First-principles data

K3NaTeSO8 [P3m1] / MACE-MPA-0 (machine-learned potential) / maximum zone-centre phonon frequency ω_max of the modelled cell 1061 cm⁻¹